Crystal, Space group, Method, Atomic volume [Å^3/atom]
Pd2TmSi2, I4/mmm, DFT (PBE), 16.9
Li2BeP2, P-421m, DFT (r2SCAN), 14.2
BeB2C2, Pmmn, DFT (PBE), 7.8
Lu2NaF7, C2, DFT (r2SCAN), 12.2
CuLiO2, R-3m, DFT (PBEsol), 8.6
Be5Mn, P-3m1, DFT (r2SCAN), 8.6
Be5Ni, F-43m, DFT (PBE), 8.1
Ag3AuO2, R-3m, r2SCAN+rVV10, 17.4
AuPtPu, Imma, DFT (PBE), 20.3
Gd4C2NF, R3m, DFT (r2SCAN), 17.5
Ba2ZrS6, P42/nmc, r2SCAN+rVV10, 24.3
Os2NbLu, P4/mmm, DFT (r2SCAN), 17.2